Simulation summary

Within r2SCAN+rVV10//rev-vdW-DF2, the reaction cyclo[CH(SiI3)CHCHCHCH]* → (Cp)* + SiI3* on Sc/Si-terminated ScSi(010) (axes c < a < b) (remark: the same calculation in rev-vdW-DF2 missed its lab check; it probably has a faster way to split; only an estimate, as no saddle converged; a reactant or product has no intact minimum) is found to have an energy of the transition state relative to the gas-phase reactant of -1.44 eV. SiCl4 adsorbed on Si-terminated TaSi2(10-12) was studied in detailed balance with unit sticking on rev-vdW-DF2 (remark: this method missed its lab check on binding energies), where its log10 of the desorption rate constant in s⁻¹ (200 °C) equals 11.9, its log10 of the desorption rate constant in s⁻¹ (300 °C) equals 12.5 and its log10 of the desorption rate constant in s⁻¹ (400 °C) equals 12.8. Within scalar-relativistic r2SCAN, an isolated pair of neutral La and Os atoms (lowest electronic state found) is found to have an energy of the next electron configuration found above the lowest (0.9 Å apart) of 0.24 eV and an energy of the next electron configuration found above the lowest (2 Å apart) of 0.30 eV. Within r2SCAN molecular dynamics, one impact of a neutral 14.3 eV Xe atom on clean Pt(111) surface (45° off normal, 0 K slab, initial line of flight 0.92 and 1.05 Å from two Pt atoms of the top layer, depth z positive into the slab from the outermost host atom) (remark: one trajectory, not a mean) is found to have a kinetic energy of the projectile (at 87.2 fs) of 5.71 eV, a kinetic energy of the projectile (at 94.9 fs) of 4.59 eV, a kinetic energy of the projectile (at 139.2 fs) of 6.50 eV, a kinetic energy of the projectile (at 180.9 fs) of 6.67 eV, a kinetic energy of the projectile (at 201.6 fs) of 6.64 eV and a kinetic energy of the projectile (at 243.4 fs) of 6.57 eV. Within scalar-relativistic r2SCAN, a single gas-phase pair of neutral Br and Au atoms (different orbitals for different spins, lowest state found) is found to have an expectation value of S² (0.8 Å apart) of 0.00, an expectation value of S² (0.9 Å apart) of 0.00, an expectation value of S² (1 Å apart) of 0.00, an expectation value of S² (1.1 Å apart) of 0.00, an expectation value of S² (1.2 Å apart) of 0.00 and an expectation value of S² (1.3 Å apart) of 0.00. (Mg, La) co-substituted perovskite SrTiO3 (1 Mg on Ti sites and 2 La on Sr sites per 8 formula units) (most stable configuration found, fully relaxed cell, P1 symmetry) was studied in HSE06 on r2SCAN+rVV10 geometries (remark: not checked against measurements), where its theoretical band gap equals 3.64 eV. CH2CHCH2* dissociation to CH2CHCH* + H* on the IrAl(110) surface exposing both Al and Ir was studied in harmonic transition-state theory on RPBE//rev-vdW-DF2, where its log10 of the forward rate constant in s⁻¹ (200 °C) equals 4.6, its log10 of the forward rate constant in s⁻¹ (300 °C) equals 6.1, its log10 of the forward rate constant in s⁻¹ (400 °C) equals 7.2 and its log10 of the backward rate constant in s⁻¹ (300 °C, per site at unit coverages) equals 6.9. the splitting of adsorbed SiH2I2 into adsorbed SiHI2 and one hydrogen adatom on Si-terminated CoSi2(111) with silicon predeposited at an areal density of 16.1 atoms/nm² (surface cell area 1.12 nm²) was studied in RPBE//rev-vdW-DF2, where its reverse activation barrier from the separately adsorbed products equals 1.34 eV and its energy of the transition state relative to the gas-phase reactant equals 0.83 eV. adsorbed RuF4 on Ru(0001) was studied in detailed balance with unit sticking on rev-vdW-DF2 (remark: this method missed its lab check on binding energies; some starts fell apart, so it may be short-lived), where its log10 of the desorption rate constant in s⁻¹ (200 °C) equals -24.4, its log10 of the desorption rate constant in s⁻¹ (300 °C) equals -17.0 and its log10 of the desorption rate constant in s⁻¹ (400 °C) equals -11.8. An O atom (bonded to 1 In and 3 Zn at 1.85 to 2.24 Å) in a-In–Ga–Zn–O with cation ratio In:Ga:Zn = 1:1:2 (pristine, quenched model 1) was studied in LAK on r2SCAN geometries (remark: such values missed their lab check; a learned potential made the glass; the sign means little, as η is near 1), where its quadrupole coupling C_Q of ¹⁷O equals -2.39 MHz. the reaction CH2CN* + O* → CHCN* + OH* on Mo(110) was studied in rev-vdW-DF2 (remark: not checked against measurements), where its reaction energy (each species adsorbed separately) equals 0.84 eV. An O atom (bonded to 3 Hf at 2.04 to 2.09 Å; 5.9 Å into the monoclinic HfO2 from the interface) in a stack of m-HfO2(001)/a-SiO2 heterostructure was studied in r2SCAN ΔSCF on HSE06 geometries (remark: atoms' shifts narrowly missed their lab check; one small model of the interface), where its core-level O 1s binding-energy shift (relative to the mean line inside the monoclinic HfO2) equals -0.08 eV. wurtzite AlN with C and O substituting for 2.08% and 2.08% of the anions, respectively (relaxed lattice, Al48CN46O simulation cell, single ferroelectric domain) was studied in r2SCAN meta-GGA (remark: the same calculation in r2SCAN+rVV10 missed its lab check), where its piezoelectric constant d33 equals 4.8 pm/V, its piezoelectric constant d31 equals -2.0 pm/V, its piezoelectric constant d15 equals -2.3 pm/V and its piezoelectric constant d33,f of a clamped film (along c) equals 3.64 pm/V. Within HSE06 hybrid DFT, Mo on Hf's site in a stack of monoclinic HfO2(010) between Mo(110) electrodes (2.2 Å from the outermost atomic plane of the electrode at interface 1, coordinated by 1 Mo and 5 O, 9.4×10¹³ cm⁻²) (remark: one site in one model) is found to have a number of Bader electrons that the electrode gains from the defect of -1.06 and a Bader charge of the Mo atom of 0.81 e. Within transition-state theory on CCSD(T)//PBE0-D3(BJ), the gas-phase reaction GaCl2(NMe2) → GaHCl2 + MeN=CH2 (remark: not checked against measurements) is found to have a log10 of the high-pressure rate constant in s⁻¹ (200 °C) of -7.4, a log10 of the high-pressure rate constant in s⁻¹ (300 °C) of -3.7 and a log10 of the high-pressure rate constant in s⁻¹ (400 °C) of -1.2. gaseous SbClBr⁺ (singlet, cation of: bromochloroantimony) was studied in ωB97X-D3(BJ), where its zero-point energy equals 0.056 eV. Within HSE06+D3(BJ)//r2SCAN+rVV10, a 2-atom Ti cluster on bare GaAs(110) (lowest form found, including any reaction with the surface) (remark: the same calculation in r2SCAN+rVV10 missed its lab check; it reacts with the surface, and a lower structure may well be missing) is found to have a binding energy per atom against isolated adatoms (positive if bound) of 0.26 eV and a binding energy per atom against free atoms (positive if bound) of 3.88 eV. the gas-phase ion-pair formation e⁻ + BHFCl → BFCl⁺ + H⁻ + e⁻ was studied in ωB97M-V//ωB97X-D3(BJ) (remark: not checked against measurements), where its thermochemical threshold energy at 0 K equals 11.54 eV. The band of the O-H stretch of hydrogen-bonded OH bonded to Si (the higher in wavenumber of 2 such; one mode per cell) at the reacting site before the step O-H* + SiMe2(NMe2)2 → O-SiMe(NMe2)2* + CH4 on amorphous SiO2 surface model (OH coverage = 4.1 nm⁻²) (cell area 1.5 nm²) was studied in GGA-PBEsol (remark: one small patch, and a learned potential made the glass), where its mean length of the stretching bonds equals 0.991 Å. Within GGA-PBEsol, Ca and Ta co-doped wurtzite GaN (8.33% and 4.17% of cation sites, respectively) (zero stress, single Ga42Ca4Ta2N48 SQS, monodomain state) (remark: the same calculation in r2SCAN+rVV10 missed its lab check) is found to have a piezoelectric constant d33 of 4.8 pm/V, a piezoelectric constant d31 of -2.2 pm/V, a piezoelectric constant d15 of -3.7 pm/V and a piezoelectric constant d33,f of a clamped film (along c) of 3.27 pm/V. An O atom (bonded to 1 In, 1 Ga and 1 Zn; 3.19 Å from the defect) at interstitial H (charge +1; as a hydroxyl; nearest metals Zn at 2.5 Å, In at 2.6 Å, Ga at 2.9 Å, Zn at 2.9 Å and Zn at 3.1 Å) in amorphous InGaZnO4 (cooled at 3 K/ps) was studied in r2SCAN meta-GGA (remark: not checked against measurements; a learned potential made the glass; includes a lasting rearrangement of the glass; without the cell's charged background, about 0.2 eV higher per unit of positive charge; with the core hole its sign may differ), where its initial-state O 1s binding-energy shift (relative to its element's mean in the defect-free film) equals 0.00 eV and its initial-state O 1s binding-energy shift (relative to the same atom without the defect) equals 0.04 eV. Within r2SCAN meta-GGA, wurtzite-type GaN with lutetium substituted on 16.7% of the cation sites ((0001) film, -2% biaxial strain, one Ga40Lu8N48 SQS, single-domain) (remark: not checked against measurements) is found to have a piezoelectric constant e33 of 0.74 C/m², a piezoelectric constant e31 of -0.59 C/m², a piezoelectric constant e15 of -0.40 C/m² and a piezoelectric constant e31,f of a clamped film of -0.85 C/m². Within DD-PBE0, H interstitial in amorphous In-Ga-O (In:Ga = 1:2) (number of atoms: 180, sample index: 6, Fermi level: CBM, reference: ½H2) (remark: a learned potential made the glass; not checked against measurements) is found to have a formation energy at the most stable site (charge +1) of -0.32 eV, a formation energy at the most stable site (charge -1, counting only the hydride at -1) of 0.02 eV and a formation energy at the most stable site (charge -1, as a hydroxyl beside two trapped electrons) of -0.40 eV. The reaction Hf-N-H* + SiH2I2 → Hf-N-SiH2I* + HI (next cycle's ligand exchange; following N-H* + HfCl4 → N-HfCl3* + HCl and then N-HfCl3* + NH3 → N-HfCl2(NH2)* + HCl and then N-HfCl2(NH2)* + NH3 → N-HfCl(NH2)2* + HCl and then N-HfCl(NH2)2* + NH3 → N-Hf(NH2)3* + HCl; the grafted Hf is bonded to one N and two NH2 of the surface) on β-Si3N4(0001) terminated with 6.0 NH2 and 6.0 NH groups per nm² (1.50 nm² surface cell) was studied in r2SCAN+rVV10, where its zero-point correction to the activation barrier (from the adsorbed state) equals -0.02 eV, its zero-point correction to the transition-state energy (relative to the separated reactants) equals 0.02 eV, its zero-point correction to the adsorption energy before reaction equals 0.03 eV and its zero-point correction to the reaction energy (from the separated reactants to the separated products) equals -0.12 eV. Within r2SCAN meta-GGA, a zirconium vacancy (VZr) in hafnium zirconate (HfZrO4) [Pc] (atomically ordered alloy, global-minimum geometry for each charge state q) (remark: not checked against measurements) is found to have a relaxation volume (charge -4, Fermi level at the valence band top) of 9.8 Å³, a relaxation volume (charge -4, Fermi level at the conduction band bottom) of 1.5 Å³, a slope of the formation energy with tensile biaxial strain in the (001) plane (charge -4, Fermi level at the valence band top) of -102 meV/% and a slope of the formation energy with tensile strain under uniaxial stress along [100] (charge -4, Fermi level at the valence band top) of 49 meV/%. Within r2SCAN+rVV10, tetragonal (P42/nmc) Hf0.5Zr0.5O2 with Ce on 6.25% of the cation sites (stress-free, one quasi-random Hf15Zr15Ce2O64 cell) is found to have a mean Born effective charge of Ce of 5.37 e, a mean Born effective charge of Hf of 5.35 e, a mean Born effective charge of Zr of 5.44 e and a mean Born effective charge of O of -2.70 e. The vacancy-mediated Al self-diffusion jump in Al6Re [Cmcm] (2.51 Å hop between equivalent Al(8f) sites, fractional vector (0, -0.26, -0.2)) was studied in r2SCAN + a wind-force scattering model (remark: this method missed its lab check; the calculated sign isn't robust; its sign is often wrong in transition metals), where its electron-wind coefficient K, the wind's effective charge times the resistivity (negative if pushed along the electron flow) (current along the jump) equals -11 μΩ cm, its electron-wind coefficient K, the wind's effective charge times the resistivity (negative if pushed along the electron flow) (current along b) equals -38 μΩ cm and its electron-wind coefficient K, the wind's effective charge times the resistivity (negative if pushed along the electron flow) (current along c) equals 13 μΩ cm. the reaction SiH3OC(CH3)(CHC(CH3)(O))* → SiH2OC(CH3)(CHC(CH3)(O))* + H* on Ni(111) was studied in RPBE//rev-vdW-DF2 (remark: not checked against measurements; a lower, chelated state may have been missed), where its reaction energy (each species adsorbed separately) equals -0.87 eV. the gas-phase reaction AlMe2(CF3) → AlMe(CF3) + Me was studied in ωB97M(2)//PBE0-D3(BJ) (remark: not checked against measurements), where its bond dissociation enthalpy at 298 K equals 355.3 kJ/mol. Y on Ta's site in Ta3N5 [Cmcm] (on the 4c site with 6 N neighbours at a mean 2.08 Å) was studied in HSE06 hybrid DFT (remark: this charge state isn't settled), where its distance from the Y atom to its nearest neighbour, N (charge -2) equals 2.19 Å and its displacement of the Y atom from the lattice site (charge -2) equals 0.01 Å. Within DFT-LDA, P42/nmc tetragonal Hf0.5Zr0.5O2, Y on 6.25% of cation sites, compensating O vacancies on 1.56% of O sites (in-plane lattice fixed to the polar phase's (111) plane at +1% biaxial strain, most stable orientation of this phase, one Hf15Zr15Y2O63 special quasirandom structure) (remark: not checked against measurements; the tetragonal cell is distorted, and is tetragonal only on average) is found to have a shortest edge of the pseudocubic cell of 5.049 Å, a middle edge of the pseudocubic cell of 5.058 Å and a longest edge of the pseudocubic cell of 5.131 Å. Within scalar-relativistic LDA, an isolated pair of neutral He and Co atoms (lowest electronic state found, head-on collision, by centre-of-mass energy) (remark: not checked against measurements) is found to have a distance of closest approach (at 1 eV) of 1.284 Å, a distance of closest approach (at 3 eV) of 1.122 Å, a distance of closest approach (at 10 eV) of 0.933 Å, a distance of closest approach (at 30 eV) of 0.742 Å, a distance of closest approach (at 100 eV) of 0.526 Å and a distance of closest approach (at 300 eV) of 0.3616 Å.